Calculated properties

Au9Mg2 (C2/m) by EAM (force field) => polycrystalline shear modulus in the Voigt-Reuss-Hill approximation 23.04 GPa, VRH Young's modulus 65.32 GPa, Hill-averaged Poisson ratio 0.417, longitudinal sound speed in the polycrystalline material 3.216 km/s, transverse wave speed cT in a polycrystalline solid 1.210 km/s, θD from the mean sound velocity 157.6 K